Compound, System, Method, Wiberg bond order (WBO) of the silicon–fluorine bond to the leaving group, IAO charge on the central Si atom [e], Leaving-fluorine IAO charge [e]
second transition state in the aqueous cleavage of the Si-F bond of Si(OH)3-F by acid hydrolysis with H3O⁺, "2 further explicit waters, etchant at 1 mol/L, associative path; at this point: Si-F breaks and 2 H transfers", ωB97M-V/SMD//B3LYP-D4, 0.19, 1.95, -0.54
intermediate in the aqueous cleavage of the Si-F bond of Si(OH)3-F by water, "no further explicit waters, etchant at 1 mol/L, associative path; at this point: adduct", ωB97M-V/SMD//B3LYP-D4, 0.54, 1.95, -0.63